atomic F adsorbed on bare NiSi(010), in the setting Pnma, whose b is the shortest axis (coverage 0.89 per nm²) was studied in RPBE (remark: the thin slab distorts; the surface is metastable, as it has a lower form), where its shortest bond from adsorbate F to surface Si equals 1.64 Å.